Relaxed structures from a DFT study of an N vacancy near the interface of Si3N4 on Si(111)

They can include metastable forms and reference structures, such as a clean host or a free molecule. Learned potentials proposed many of the starting structures, and made any amorphous part.

A periodic cell (H25N82Si172, charge +1), relaxed in r2SCAN:
279
Lattice="11.5491 0 0 0 13.3358 0 -0.9832 0.6514 26.3475" pbc="T T T"
Si 7.426 6.513 0.439
Si 1.606 3.393 0.517
Si 11.142 6.696 0.465
Si 3.615 6.944 0.579
Si 11.199 0.315 0.738
Si 5.276 3.612 0.696
Si 1.774 10.196 0.656
Si 5.683 10.212 0.707
Si 3.482 0.188 0.757
Si 9.313 10.243 0.925
Si 9.355 3.387 0.957
Si 7.471 0.185 1.143
Si 1.641 5.702 1.184
Si 11.312 9.009 1.273
Si 7.469 8.86 1.389
Si 5.443 5.772 1.525
Si 3.675 9.118 1.465
Si 1.562 12.406 1.496
Si 3.49 2.385 1.565
Si 7.266 2.485 1.591
Si 9.321 5.666 1.572
Si 5.452 12.406 1.555
Si 11.317 2.417 1.726
Si 9.413 12.425 1.81
Si 1.665 5.711 3.675
Si 11.322 9.028 3.729
Si 7.445 8.993 3.797
Si 3.63 9.072 3.829
Si 3.553 2.398 3.914
Si 7.382 2.428 3.943
Si 9.348 5.722 3.92
Si 5.51 5.762 3.889
Si 1.625 12.408 3.873
Si 5.476 12.413 3.903
Si 11.296 2.401 4.041
Si 9.419 12.401 4.094
Si 3.561 4.634 4.628
Si 1.687 7.923 4.556
Si 9.394 7.958 4.623
Si 3.561 11.283 4.641
Si 7.417 11.255 4.622
Si 5.474 1.293 4.719
Si 7.414 4.637 4.711
Si 11.311 4.654 4.668
Si 5.52 7.969 4.684
Si 11.328 11.222 4.702
Si 1.663 1.269 4.75
Si 9.324 1.316 4.764
Si -0.263 4.647 7.045
Si 3.579 4.618 7.016
Si 1.69 7.932 6.96
Si 5.517 7.969 7.04
Si 9.379 7.953 6.993
Si -0.23 11.278 7.048
Si 3.584 11.283 6.992
Si 7.416 11.281 7.005
Si 1.669 1.282 7.098
Si 5.491 1.29 7.078
Si 9.334 1.295 7.118
Si 7.438 4.631 7.057
Si 9.363 10.177 7.746
Si 1.645 3.526 7.844
Si 5.519 3.525 7.848
Si 3.604 6.824 7.811
Si -0.239 6.869 7.813
Si 7.437 6.854 7.805
Si 1.686 10.157 7.778
Si 5.497 10.193 7.83
Si 3.583 13.473 7.847
Si 9.353 3.518 7.87
Si -0.263 13.519 7.866
Si 7.394 13.499 7.875
Si 1.691 10.185 10.117
Si 9.377 10.177 10.077
Si 1.632 3.534 10.215
Si 5.549 3.525 10.229
Si 9.342 3.507 10.244
Si 3.632 6.793 10.181
Si 7.431 6.842 10.157
Si -0.235 6.881 10.18
Si 5.509 10.187 10.201
Si 3.583 13.456 10.197
Si -0.258 13.553 10.244
Si 7.381 13.493 10.266
Si 3.592 2.373 10.825
Si 9.366 5.759 10.908
Si 3.575 9.021 10.885
Si -0.236 9.136 10.9
Si 7.468 9.072 10.878
Si 9.355 12.377 10.876
Si 1.681 5.766 11.002
Si 1.651 12.378 11.011
Si 7.424 2.371 11.126
Si -0.29 2.456 11.109
Si 5.56 5.729 11.105
Si 5.456 12.37 11.133
Si 3.574 2.393 13.117
Si 9.392 5.867 13.223
Si 3.528 9.006 13.209
Si 7.472 9.087 13.199
Si -0.269 9.208 13.243
Si 9.357 12.367 13.186
Si 1.772 5.814 13.375
Si 1.611 12.433 13.396
Si -0.314 2.587 13.533
Si 7.427 2.349 13.582
Si 5.635 5.718 13.552
Si 5.385 12.328 13.573
Si 1.646 1.386 14.027
Si 5.533 8.056 14.007
Si 7.44 11.268 14.033
Si 3.645 4.52 14.073
Si 1.572 8.045 14.139
Si 9.418 8.088 14.071
Si 9.453 1.12 14.194
Si -0.231 5.026 14.224
Si 3.398 11.085 14.214
Si -0.325 11.412 14.247
Si 5.276 1.246 14.304
Si 7.69 4.656 14.326
H 7.617 11.102 15.512
H 7.071 2.089 15.745
N 3.515 3.932 15.687
N 9.791 8.233 15.705
N 5.622 8.574 15.689
N 9.637 0.412 15.846
N 1.895 1.511 15.753
N -0.45 5.772 15.871
N 1.23 8.207 15.935
N 3.213 10.309 15.853
N 8.193 4.687 16.027
N 4.742 1.325 16.054
H 6.504 8.37 16.151
H 1.566 0.74 16.334
Si 3.279 2.31 16.301
Si -0.388 7.567 16.342
Si 10.785 12.47 16.45
Si 4.592 9.55 16.581
H -0.208 3.113 16.692
Si 9.808 4.947 16.672
N 7.272 2.081 16.759
Si 2.052 9.43 16.82
H 9.353 10.778 16.944
Si 8.424 0.664 17.023
N 10.405 3.353 16.997
Si 7.244 3.857 17.26
Si 4.089 4.381 17.261
N 6.97 13.052 17.258
Si 5.82 1.139 17.379
H 3.458 7.555 17.434
N 5.718 4.387 17.458
H 8.157 7.897 17.501
N 9.809 11.511 17.491
H 3.505 12.364 17.453
H 2.17 5.584 17.563
N 0.551 12.934 17.585
N 3.557 8.558 17.687
N 5.306 10.559 17.713
N 3.222 2.925 17.888
H 0.378 0.519 17.983
N 3.088 5.611 18.001
N 1.09 10.268 17.987
N -0.656 8.055 18.121
Si 6.665 11.545 18.057
N 9.523 5.78 18.155
Si 9.27 7.431 18.314
N 9.404 0.981 18.401
Si 9.799 2.667 18.414
N 3.206 12.143 18.398
N 7.863 10.367 18.512
Si 1.53 11.88 18.596
N 8.249 3.501 18.656
H 10.082 5.434 18.93
N 5.089 1.455 18.997
Si 0.077 9.284 19.05
Si 9.287 11.176 19.096
Si 4.456 11.208 19.154
N 6.083 8.115 19.299
Si 4.403 8.441 19.306
Si 3.718 2.593 19.446
H 0.247 3.367 19.384
H 7.323 1.04 19.507
N 5.889 12.104 19.47
N -0.522 2.751 19.621
Si 7.33 9.24 19.627
Si 3.102 5.604 19.732
Si 8.679 0.632 19.916
H 1.656 1.635 19.912
N 8.441 7.776 19.937
N 10.365 10.143 19.998
N 3.689 7.176 20.12
Si 7.828 4.152 20.159
N 6.632 5.395 20.235
N 4.089 9.866 20.222
N 8.614 12.297 20.249
Si 5.553 13.612 20.155
N 4.073 4.183 20.251
N 1.498 11.959 20.35
Si 6.812 7.004 20.414
N 1.18 8.992 20.366
N 2.417 2.012 20.471
N 1.554 6.091 20.543
H 9.045 7.878 20.761
N 9.322 4.49 20.921
Si 2.189 7.688 20.854
N 9.129 1.75 21.16
Si 10.363 3.074 21.174
N 6.785 3.232 21.211
Si 5.526 4.409 21.2
N 7.165 9.922 21.163
N 4.339 12.946 21.214
Si 1.337 10.511 21.339
N 6.528 0.656 21.542
Si 2.725 12.545 21.566
Si 7.727 11.52 21.668
Si 10.214 10.084 21.773
N 0.449 3.888 21.853
Si 0.723 5.558 21.941
Si 7.581 1.934 21.963
Si 3.739 9.686 22.025
N 6.503 7.348 22.091
Si 2.005 2.031 22.188
N 2.712 10.975 22.301
N 2.739 8.282 22.376
Si 9.434 5.056 22.493
N -0.8 6.177 22.542
Si 6.574 8.969 22.507
N 0.14 10.461 22.502
Si 5.454 13.121 22.538
N 9.099 11.142 22.558
N 9.616 8.678 22.734
N 2.383 13.718 22.701
N 5.195 4.984 22.843
N 5.063 9.572 23.027
N 6.52 11.89 22.965
H 2.665 5.544 23.131
N 0.544 1.889 23.207
N 3.288 2.72 23.235
N 9.943 3.54 23.285
N 8.071 5.535 23.292
N 1.737 5.927 23.305
Si 6.458 6.117 23.365
Si 0.107 3.512 23.527
Si 10.503 7.475 23.648
N 7.78 1.882 23.657
Si 1.994 7.585 23.791
Si 8.894 9.902 23.764
Si 3.253 1.083 23.984
Si 4.373 3.861 23.986
N 7.272 9.519 24.039
Si 5.942 10.658 24.048
N 4.919 13.902 23.966
N 0.434 8.234 24.121
Si 0.186 9.972 24.167
Si 6.317 1.506 24.545
Si 9.106 2.643 24.548
N 5.575 2.973 24.846
Si 0.547 1.675 24.908
N 10.156 10.172 24.875
Si 8.36 5.718 24.985
H 3.921 8.033 24.991
H 2.007 11.242 24.966
N 6.732 6.455 25.127
N 9.69 6.885 25.119
N 0.598 3.475 25.185
H 6.259 3.642 25.197
N 2.977 7.71 25.185
H 4.929 12.249 25.2
N 10.312 1.452 25.345
H 3.358 5.577 25.315
N 1.117 10.861 25.261
H 10.1 11.089 25.299
N 2.141 0.978 25.361
N 3.876 4.71 25.378
N 5.059 11.249 25.361
N 8.573 4.038 25.542
H 7.629 13.302 25.593
N 7.015 0.731 25.846
H 8.135 11.277 25.832

A periodic cell (H25N82Si172, net moment 1 μB), relaxed in r2SCAN:
279
Lattice="11.5491 0 0 0 13.3358 0 -0.9832 0.6514 26.3475" pbc="T T T"
Si 1.601 3.4 0.527
Si 7.42 6.52 0.452
Si 11.138 6.7 0.48
Si 3.613 6.954 0.566
Si 11.195 0.319 0.734
Si 5.268 3.622 0.708
Si 1.771 10.201 0.656
Si 5.678 10.221 0.712
Si 3.478 0.198 0.765
Si 9.309 10.249 0.928
Si 9.353 3.385 0.96
Si 7.469 0.196 1.145
Si 1.641 5.708 1.184
Si 11.308 9.014 1.277
Si 7.464 8.867 1.39
Si 5.435 5.783 1.529
Si 3.673 9.124 1.46
Si 1.559 12.412 1.495
Si 3.485 2.391 1.58
Si 7.261 2.494 1.597
Si 9.316 5.667 1.579
Si 5.451 12.417 1.555
Si 11.315 2.417 1.727
Si 9.411 12.432 1.807
Si 1.669 5.705 3.669
Si 11.319 9.029 3.729
Si 7.443 8.994 3.798
Si 3.63 9.072 3.822
Si 3.558 2.394 3.93
Si 7.385 2.432 3.946
Si 9.349 5.721 3.925
Si 5.508 5.764 3.892
Si 1.624 12.409 3.872
Si 5.481 12.42 3.901
Si 11.297 2.392 4.038
Si 9.418 12.404 4.09
Si 1.689 7.918 4.54
Si 3.565 4.63 4.629
Si 9.394 7.96 4.622
Si 3.567 11.285 4.621
Si 7.42 11.257 4.613
Si 5.489 1.292 4.732
Si 7.415 4.639 4.71
Si 11.315 4.643 4.65
Si 5.52 7.969 4.68
Si 11.327 11.223 4.692
Si 1.665 1.264 4.756
Si 9.325 1.313 4.763
Si 1.698 7.919 6.938
Si -0.255 4.623 7.019
Si 3.592 4.606 7.014
Si 5.52 7.966 7.035
Si 9.381 7.955 6.995
Si -0.229 11.279 7.035
Si 3.597 11.284 6.967
Si 7.424 11.284 6.994
Si 1.677 1.271 7.108
Si 5.526 1.281 7.095
Si 9.341 1.286 7.115
Si 7.445 4.63 7.054
Si 1.697 10.152 7.723
Si 9.364 10.187 7.74
Si 1.656 3.517 7.836
Si 5.536 3.519 7.849
Si -0.232 6.84 7.763
Si 3.611 6.812 7.795
Si 7.442 6.852 7.798
Si 5.507 10.194 7.808
Si 3.61 13.469 7.828
Si 9.36 3.508 7.858
Si -0.263 13.511 7.868
Si 7.43 13.48 7.912
Si 1.706 10.181 10.049
Si -0.223 6.828 10.113
Si 9.377 10.188 10.072
Si 1.65 3.522 10.208
Si 5.575 3.517 10.23
Si 9.347 3.487 10.234
Si 3.644 6.782 10.164
Si 7.43 6.841 10.152
Si 5.516 10.191 10.175
Si 3.63 13.45 10.172
Si -0.251 13.537 10.25
Si 7.452 13.454 10.328
Si -0.225 9.083 10.738
Si 3.617 2.364 10.799
Si 3.579 9.019 10.828
Si 9.369 5.742 10.871
Si 7.468 9.075 10.857
Si 1.687 12.377 10.934
Si 1.695 5.754 10.984
Si 9.43 12.333 11.033
Si -0.277 2.448 11.095
Si 7.445 2.35 11.139
Si 5.569 5.721 11.108
Si 5.497 12.359 11.134
Si -0.218 9.111 13.029
Si 3.599 2.374 13.088
Si 3.507 9.031 13.139
Si 9.383 5.825 13.191
Si 7.432 9.095 13.18
Si 1.676 12.415 13.286
Si 1.791 5.797 13.366
Si 9.531 12.252 13.409
Si -0.3 2.586 13.519
Si 7.469 2.32 13.599
Si 5.622 5.734 13.561
Si 5.46 12.313 13.571
Si 9.41 8.071 13.87
Si 1.655 1.37 13.96
Si 5.467 8.093 14.005
Si 3.65 4.498 14.063
Si 1.565 8.03 14.068
Si 3.446 11.121 14.149
Si 7.502 11.242 14.106
Si -0.231 5.039 14.196
Si 9.521 1.098 14.261
Si 5.285 1.226 14.292
Si 7.673 4.653 14.334
Si -0.023 11.128 14.256
N 9.724 8.232 15.593
N 5.395 8.703 15.629
H 7.597 11.007 15.584
N 1.874 1.489 15.698
N 3.471 3.928 15.683
H 6.96 2.173 15.765
N -0.514 5.863 15.831
N 1.1 8.367 15.816
N 3.016 10.473 15.788
N 9.635 0.618 15.978
N 4.696 1.318 16.031
H 9.414 9.121 15.978
N 8.165 4.725 16.054
H 1.607 0.651 16.205
H 6.176 8.418 16.217
Si 1.318 10.104 16.202
Si 3.245 2.302 16.276
Si -0.389 7.606 16.311
Si 4.3 9.584 16.61
H -0.206 3.183 16.693
Si 9.782 5.008 16.675
N 7.162 2.143 16.783
Si 8.266 0.745 16.989
N 10.42 3.438 17.022
N 6.886 13.084 17.236
Si 7.187 3.914 17.281
Si 4.025 4.385 17.264
Si 5.726 1.147 17.385
Si 10.527 13.228 17.375
N 5.658 4.434 17.469
H 3.208 7.668 17.495
H 8.189 7.867 17.508
H 3.446 12.331 17.474
H 2.074 5.553 17.61
N 5.201 10.605 17.65
N 9.895 11.781 17.718
N 3.644 8.538 17.785
N 0.637 13.302 17.843
N 3.192 2.89 17.876
N 0.94 10.472 17.91
H 1.045 0.885 17.983
N 2.997 5.559 18.031
N 10.857 8.146 18.035
Si 6.599 11.531 18.01
N 9.561 5.813 18.184
N 9.418 1.02 18.373
Si 9.786 2.769 18.431
Si 9.281 7.455 18.382
N 3.169 12.194 18.443
N 7.83 10.389 18.496
N 8.224 3.535 18.664
Si 1.491 11.979 18.66
H 10.16 5.455 18.923
N 5.056 1.458 19.01
Si 0.068 9.388 18.981
Si 4.414 11.188 19.136
Si 9.262 11.206 19.099
N 6.116 8.124 19.345
Si 4.425 8.408 19.289
H 7.362 1.098 19.447
Si 3.689 2.599 19.45
H 0.27 3.329 19.42
N 5.851 12.102 19.442
N -0.55 2.777 19.64
Si 7.329 9.274 19.643
Si 3.071 5.613 19.745
Si 8.66 0.626 19.949
H 1.728 1.448 19.98
N 8.466 7.798 19.969
N 10.315 10.116 20.008
N 3.699 7.156 20.148
Si 7.812 4.178 20.184
N 6.621 5.418 20.25
N 4.117 9.852 20.24
Si 5.5 13.587 20.151
N 4.046 4.182 20.258
N 1.195 9.043 20.282
N 8.572 12.309 20.299
Si 6.827 7.027 20.446
N 1.475 11.979 20.403
N 2.403 2.019 20.483
N 1.515 6.128 20.531
Si 2.182 7.724 20.808
H 9.069 7.914 20.791
N 9.308 4.508 20.934
N 9.111 1.772 21.158
Si 10.351 3.093 21.207
N 6.763 3.25 21.213
Si 5.502 4.429 21.204
N 7.174 9.938 21.188
N 4.322 12.941 21.239
Si 1.338 10.5 21.34
N 6.508 0.672 21.509
Si 2.714 12.534 21.605
Si 7.737 11.529 21.701
Si 10.202 10.07 21.771
N 0.444 3.911 21.856
Si 0.715 5.582 21.94
Si 7.553 1.947 21.956
Si 3.748 9.691 22.01
N 6.516 7.359 22.121
Si 2.006 2.038 22.204
N 2.707 10.966 22.319
N 2.701 8.309 22.351
Si 9.424 5.071 22.507
Si 6.575 8.983 22.524
N 0.138 10.422 22.497
Si 5.456 13.137 22.539
N -0.809 6.184 22.559
N 9.111 11.143 22.583
N 2.379 13.727 22.721
N 5.182 5 22.85
N 9.6 8.672 22.755
N 5.059 9.579 23.041
N 6.524 11.912 22.98
H 2.67 5.559 23.106
N 0.541 1.908 23.208
N 3.284 2.732 23.243
N 9.941 3.537 23.271
N 8.062 5.53 23.31
N 1.741 5.935 23.297
Si 6.453 6.125 23.382
Si 0.11 3.533 23.531
N 7.77 1.887 23.646
Si 10.493 7.478 23.668
Si 1.991 7.596 23.776
Si 8.895 9.907 23.782
Si 3.254 1.097 23.997
Si 4.366 3.875 23.994
N 4.921 13.922 23.965
N 0.429 8.227 24.136
N 7.268 9.538 24.056
Si 5.935 10.673 24.056
Si 0.186 9.965 24.17
Si 6.315 1.522 24.549
Si 9.102 2.641 24.543
N 5.573 2.989 24.848
Si 0.541 1.689 24.911
N 10.161 10.168 24.89
Si 8.354 5.718 25.003
H 3.919 8.057 24.98
H 2.017 11.22 24.97
N 6.725 6.457 25.14
N 9.683 6.884 25.135
N 0.588 3.488 25.19
H 6.25 3.658 25.212
N 2.979 7.722 25.169
H 4.931 12.269 25.214
N 10.307 1.455 25.335
H 3.344 5.582 25.322
N 1.115 10.864 25.259
H 10.108 11.088 25.311
N 2.137 0.996 25.368
N 3.865 4.716 25.387
N 5.049 11.266 25.365
N 8.573 4.032 25.543
H 7.626 13.318 25.593
N 7.021 0.753 25.847
H 8.132 11.283 25.834

A periodic cell (H25N82Si172, charge -1), relaxed in r2SCAN:
279
Lattice="11.5491 0 0 0 13.3358 0 -0.9832 0.6514 26.3475" pbc="T T T"
Si 1.606 3.391 0.497
Si 7.423 6.517 0.458
Si 11.138 6.694 0.461
Si 3.611 6.933 0.567
Si 1.787 10.19 0.636
Si 11.216 0.318 0.735
Si 5.267 3.603 0.704
Si 5.688 10.216 0.71
Si 3.486 0.188 0.754
Si 9.32 10.243 0.922
Si 9.336 3.394 1.007
Si 7.48 0.185 1.148
Si 1.637 5.695 1.181
Si 11.319 9.009 1.257
Si 7.473 8.863 1.391
Si 5.437 5.766 1.528
Si 3.681 9.109 1.454
Si 1.569 12.399 1.49
Si 3.478 2.381 1.571
Si 7.252 2.477 1.618
Si 9.32 5.675 1.596
Si 5.456 12.409 1.557
Si 11.317 2.418 1.729
Si 9.426 12.425 1.807
Si 1.666 5.698 3.672
Si 11.324 9.02 3.718
Si 7.448 8.986 3.798
Si 3.631 9.06 3.82
Si 3.549 2.384 3.918
Si 5.509 5.749 3.891
Si 9.351 5.718 3.935
Si 1.628 12.395 3.868
Si 5.478 12.407 3.902
Si 7.375 2.412 3.962
Si 11.3 2.387 4.041
Si 9.423 12.393 4.09
Si 3.561 4.619 4.631
Si 1.688 7.913 4.55
Si 9.399 7.955 4.629
Si 7.419 11.249 4.62
Si 3.564 11.272 4.636
Si 5.467 1.28 4.737
Si 7.415 4.626 4.718
Si 11.315 4.638 4.669
Si 5.521 7.957 4.68
Si 11.33 11.211 4.699
Si 1.664 1.252 4.76
Si 9.327 1.304 4.771
Si -0.257 4.621 7.04
Si 3.584 4.597 7.017
Si 1.691 7.919 6.952
Si 9.384 7.945 6.995
Si 5.518 7.954 7.035
Si -0.231 11.266 7.044
Si 3.586 11.269 6.987
Si 7.418 11.274 6.998
Si 1.671 1.257 7.109
Si 5.491 1.267 7.093
Si 9.337 1.274 7.122
Si 7.442 4.614 7.061
Si 9.359 10.171 7.747
Si 1.652 3.503 7.847
Si -0.235 6.842 7.798
Si 3.603 6.806 7.801
Si 7.441 6.841 7.798
Si 1.686 10.147 7.771
Si 5.501 10.18 7.821
Si 5.525 3.504 7.855
Si 9.359 3.496 7.875
Si 3.584 13.449 7.869
Si -0.264 13.499 7.882
Si 7.4 13.484 7.891
Si 7.432 6.828 10.146
Si 1.69 10.177 10.107
Si 9.368 10.18 10.074
Si 1.646 3.503 10.218
Si 5.567 3.495 10.234
Si 9.351 3.474 10.249
Si 3.632 6.777 10.166
Si -0.224 6.852 10.158
Si 5.512 10.173 10.187
Si 3.586 13.418 10.225
Si -0.266 13.515 10.261
Si 7.411 13.464 10.284
Si 3.611 2.344 10.829
Si -0.245 9.107 10.838
Si 9.369 5.735 10.882
Si 3.574 9.007 10.859
Si 7.467 9.057 10.869
Si 1.689 5.736 10.997
Si 9.364 12.349 10.962
Si -0.274 2.423 11.113
Si 5.56 5.711 11.083
Si 5.483 12.346 11.142
Si 1.64 12.356 11.052
Si 7.44 2.342 11.153
Si 3.616 2.342 13.12
Si 9.379 5.799 13.199
Si 3.514 9 13.172
Si 7.449 9.081 13.19
Si -0.232 9.166 13.153
Si 9.522 12.261 13.276
Si 1.795 5.756 13.371
Si 1.663 12.385 13.445
Si -0.31 2.538 13.535
Si 5.623 5.73 13.513
Si 7.454 2.309 13.614
Si 5.463 12.275 13.574
Si 9.423 8.041 13.9
Si 1.677 1.354 14.017
Si 5.492 8.062 14.005
Si 7.532 11.258 14.035
Si 3.681 4.482 14.064
Si 1.564 7.98 14.079
Si 9.472 1.061 14.226
Si -0.232 4.985 14.192
Si 3.477 11.075 14.197
Si 5.315 1.183 14.307
Si 7.638 4.646 14.316
Si -0.012 11.184 14.57
H 7.656 11.021 15.511
N 9.748 8.166 15.628
N 3.597 3.939 15.69
N 5.467 8.545 15.668
N 9.736 0.417 15.845
N 1.917 1.585 15.755
H 7.064 2.185 15.783
N -0.526 5.8 15.817
N 1.159 8.23 15.841
N 3.151 10.346 15.809
N 4.73 1.217 16.037
N 8.074 4.799 16.022
H 9.426 9.044 16.025
H 1.116 2.042 16.173
Si 1.436 9.979 16.19
Si 3.373 2.304 16.297
Si -0.354 7.526 16.33
H 6.155 8.079 16.255
Si 10.916 12.515 16.465
Si 9.696 4.995 16.618
Si 4.413 9.482 16.641
N 7.079 2.281 16.798
H -0.289 3.281 16.766
N 10.257 3.381 16.846
H 1.356 13.654 17.051
Si 8.741 13.411 17.187
Si 7.084 3.963 17.271
Si 4.048 4.454 17.284
N 7.024 13.027 17.258
Si 5.907 1.148 17.353
H 3.261 7.596 17.535
H 8.208 7.891 17.544
H 3.55 12.3 17.477
N 0.742 12.961 17.48
N 5.642 4.696 17.556
N 9.712 11.965 17.603
H 1.994 5.471 17.677
N 5.284 10.523 17.687
N 3.715 8.463 17.811
N 3.273 2.92 17.877
N 0.984 10.336 17.912
Si 6.641 11.504 18.029
N 2.932 5.557 18.053
N 9.553 5.792 18.139
N -0.665 8.085 18.06
Si 9.634 2.721 18.288
N 9.352 1.064 18.439
Si 9.298 7.422 18.39
N 3.239 12.109 18.425
N 7.899 10.375 18.512
N 8.153 3.613 18.645
Si 1.556 11.887 18.566
H 10.098 5.365 18.882
N 5.11 1.435 18.997
Si 0.119 9.313 18.989
Si 4.471 11.135 19.146
Si 9.299 11.246 19.077
H 0.189 3.471 19.157
Si 4.47 8.358 19.321
Si 3.749 2.565 19.441
N -0.618 2.929 19.43
N 6.164 8.115 19.372
H 7.316 1.057 19.548
N 5.894 12.065 19.47
Si 7.383 9.261 19.658
Si 3.078 5.579 19.761
Si 8.69 0.674 19.941
H 1.686 1.554 19.903
N 8.509 7.775 19.994
N 10.38 10.168 19.961
Si 5.596 13.591 20.145
Si 7.779 4.182 20.176
N 3.733 7.112 20.182
N 4.053 4.156 20.285
N 6.604 5.424 20.307
N 1.21 9.002 20.321
N 4.15 9.807 20.261
N 1.522 11.954 20.34
N 8.617 12.333 20.279
N 2.417 1.992 20.462
N 1.527 6.115 20.543
Si 6.858 7.02 20.476
Si 2.216 7.694 20.831
H 9.12 7.878 20.811
N 9.27 4.529 20.945
Si 10.368 3.17 21
N 9.163 1.825 21.159
N 6.76 3.241 21.238
Si 5.498 4.42 21.228
N 7.209 9.943 21.196
N 4.37 12.976 21.235
Si 1.364 10.504 21.309
N 6.572 0.656 21.559
Si 2.761 12.525 21.551
Si 10.225 10.119 21.743
Si 7.748 11.56 21.677
N 0.335 3.92 21.795
Si 0.663 5.583 21.91
Si 7.603 1.965 21.972
Si 3.77 9.667 22.02
N 6.537 7.369 22.146
Si 2.045 1.975 22.179
N 2.737 10.958 22.288
N 2.731 8.277 22.378
Si 9.418 5.048 22.53
N 10.705 6.214 22.526
Si 6.604 8.994 22.531
N 0.162 10.452 22.477
Si 5.481 13.139 22.547
N 9.13 11.185 22.566
N 9.62 8.715 22.736
N 2.401 13.682 22.717
N 5.175 5 22.873
N 6.534 11.901 22.988
H 2.606 5.503 23.11
N 5.079 9.569 23.059
N 0.578 1.92 23.186
N 3.31 2.701 23.228
N 8.044 5.515 23.326
N 1.685 5.901 23.293
N 9.942 3.631 23.419
Si 6.448 6.127 23.389
Si 0.089 3.527 23.495
Si 10.483 7.495 23.642
N 7.799 1.911 23.672
Si 1.976 7.565 23.772
Si 8.915 9.945 23.76
Si 3.275 1.07 23.989
Si 4.371 3.857 23.994
N 4.942 13.908 23.987
N 0.426 8.231 24.122
N 7.299 9.554 24.064
Si 0.203 9.973 24.142
Si 5.953 10.671 24.06
Si 6.336 1.524 24.551
Si 9.109 2.68 24.59
Si 0.574 1.704 24.892
N 5.58 2.983 24.864
N 10.183 10.2 24.874
Si 8.345 5.715 25.006
H 3.907 7.994 24.969
H 2.045 11.209 24.956
N 9.677 6.89 25.123
N 0.63 3.484 25.166
H 6.265 3.657 25.204
N 6.722 6.465 25.156
N 2.964 7.674 25.172
N 1.144 10.85 25.246
H 4.944 12.266 25.213
H 3.333 5.556 25.321
H 10.143 11.127 25.281
N 2.153 0.981 25.361
N 10.336 1.472 25.354
N 3.853 4.689 25.39
N 5.066 11.264 25.374
N 8.525 4.045 25.603
H 7.649 13.324 25.597
H 8.143 11.286 25.834
N 7.037 0.752 25.855
